First-principles data

Crystal; Symmetry; Functional; Result
Bi3Pd5Ba; Cmcm; r2SCAN meta-GGA; "⟨V_Bader⟩(Ba) 29.5 Å³; ⟨V_Bader⟩(Pd) 20.9 Å³; ⟨V_Bader⟩(Bi) 25.6 Å³"
CuCaNaF6; P-31c; r2SCAN meta-GGA; ΔHf -2.82 eV per atom
PtSrO3; Pnma; r2SCAN meta-GGA; "energy above the convex hull 59 meV per atom; cohesive energy 4.86 eV per atom; crystal density 8.78 g/cm3; formation energy per atom including spin-orbit coupling -1.684 eV per atom"
Mg2Zn16Ga; R3m; r2SCAN meta-GGA; "EFG Vzz (Ga) -3.62 ×10²¹ V/m²; EFG asymmetry parameter η at the Ga site 0.00; magnitude of the Ga quadrupole coupling constant 15.0 MHz; frequency of the uppermost Ga NQR line 7.49 MHz"
Ta3MgCa4N8; R-3m; r2SCAN meta-GGA; "⟨V_Bader⟩(Ca) 11.2 Å³; ⟨V_Bader⟩(Mg) 4.8 Å³; ⟨V_Bader⟩(Ta) 10.3 Å³; ⟨V_Bader⟩(N) 14.1 Å³"
NbTeBr3; P2/c; r2SCAN+rVV10; "electron DOS mass mde 2.0 m_0; effective density of states at the conduction band edge at 300 K 6.9e+19 cm^-3; energy separation to the next conduction band 0.26 eV; hole effective mass 2.2 m_0; DOS effective mass m*_DOS (holes) 3.5 m_0; effective density of states in the valence band at 300 K 1.6e+20 cm^-3"
TcAgF5; C2/c; r2SCAN meta-GGA; magnetic moment per atom 0.00 μ_B/atom
PdMoTa6; I4/mmm; r2SCAN meta-GGA; theoretical Eg^SOC 0.00 eV